* low-density a-InGaZnO4 model with ρ = 5.24 g·cm⁻³, In atom (bonded to 4 O; to 5 O without the defect; 3.78 Å from the defect) at an O vacancy (charge 0; the missing O was bonded to 1 In, 1 Ga and 1 Zn; nearest metals Ga at 1.4 Å, Zn at 1.8 Å, In at 2.2 Å, Zn at 3.0 Å and In at 3.5 Å): HSE06 on r²SCAN geometries (remark: such values missed their lab check, which had only other elements; a learned potential made the glass) ¹¹⁵In nuclear quadrupole coupling constant (C_Q) 209 MHz